{"formula": "amorphous InGaZnO4", "case": "Zn atom (bonded to 4 O; 3.80 Å from the defect) at an O vacancy (charge 0; the missing O was bonded to 2 Ga and 1 Zn; nearest metals Ga at 1.6 Å, Ga at 1.6 Å, Zn at 2.0 Å, Zn at 3.8 Å and In at 3.8 Å)", "xc": "r²SCAN", "remark": "not checked against measurements; a learned potential made the glass; with the core hole its sign may differ", "initial-state ΔBE(Zn 1s) vs. the Zn mean in the defect-free film [eV]": 0.08, "initial-state zinc 1s core-electron binding energy minus that of the same atom without the defect [eV]": -0.07}